Simulation summary

cubic Hf₂Co₆B [Fm-3m] was studied in N12, where its density of states within about 0.2 eV of the Fermi level equals 0.701 states/eV per atom, its spin polarisation near the Fermi level equals -16.87 % and its largest spin moment on one atom equals 0.490 μB.
A (100) slab of tetragonal CuInSn [P4/nmm] (film 9.0 angstroms in thickness) was studied in N12 (remark: doubtful), where its density of states within about 0.2 eV of the Fermi level equals 0.346 states/eV per atom.
A neutral lanthanum antisite on the palladium site in hexagonal La₂PdAs₂ [P6₃/mmc] (30-atom supercell, referenced to the pure elements) was studied in r2SCAN+SOC (remark: doubtful: it includes the strain energy of another functional's geometry), where its formation energy equals 2.54 eV.
Substitutional zinc on the aluminum site (site 5 of 6) in trigonal Al₆P₅Sb [P3m1] (doped with 16.7% zinc) was studied in hybrid DFT (HSE06), where its calculated gap between filled and empty levels equals 0.000 eV.
The (10-10) surface of TiRhP [P-62m] (16.2 Å film) was studied in DFT-PBEsol, where its density of states within about 0.2 eV of the Fermi level equals 0.861 states/eV per atom.
trigonal Zr₃IrRh₂Zn₃ [P31m] was studied in DFT (r2SCAN), where its density of states within about 0.4 eV of the Fermi level equals 0.686 states/eV per atom.
The neutral oxygen interstitial in cubic Ti₆Ir₇Al₁₆ [Fm-3m] (29-atom simulation cell) was studied in HISS+SOC (remark: doubtful), where its density of states within about 0.4 eV of the Fermi level equals 0.313 states/eV per atom.
Within r2SCAN+D3(BJ), a (10-10) slab of rhombohedral YZrP₂ [R-3m] (film 6.6 angstroms in thickness) is found to have a surface energy of 2.26 J/m².
cubic FeCoGaSi [F-43m] was studied in hybrid DFT (HSE06), where its density of states within about 0.2 eV of the Fermi level equals 0.332 states/eV per atom and its mean Fermi velocity equals 2.077 10⁵ m/s.
Within DFT (r2SCAN), Sc substituting for Cu (site 2 of 2) in Cu3SbS4 [Pmn21] (1 in 12) is found to have a lattice constant a of 7.573 Å, a lattice constant b of 6.608 Å, a lattice constant c of 6.365 Å, a mean distance from the doped site to its 4 nearest neighbours of 2.462 Å and a change in volume per atom of 2.882 %.
A (10-10) slab of hexagonal Pd₃Au₃Ga₂ [P-62m] (film 6.1 angstroms in thickness) was studied in DFT-PBEsol, where its work function equals 4.96 eV.
Within DFT-PBEsol, tetragonal Ti₃MoCo₂ [P4/mmm] is found to have a density of states within about 0.2 eV of the Fermi level of 0.881 states/eV per atom, a shear modulus (Hill average) of 53.75 GPa, a Young's modulus (Hill average) of 147.3 GPa, an elastic constant C11 of 258.1 GPa, an elastic constant C12 of 199.0 GPa and an elastic constant C13 of 116.5 GPa.
Within hybrid DFT (HSE06), a (110) slab of tetragonal YHfCu₄ [P4/mmm] (film 9.4 angstroms in thickness) is found to have a work function of 3.81 eV.
Within DFT-PBEsol, tetragonal Cu₂SiSe₄ [I-42m] is found to have a lowest optical phonon at the zone centre (negative if imaginary) of 71.30 cm⁻¹.
A (100) slab of orthorhombic BeZn₂SSe₂ [Imm2] (film 5.7 angstroms in thickness) was studied in sX-LDA, where its ionization potential equals 6.46 eV.
A neutral Se vacancy (next to 4 In) in SnGeIn4Se8 [R3m] (28-atom cell, from the pure elements) was studied in DFT-PBEsol, where its formation energy equals 1.41 eV.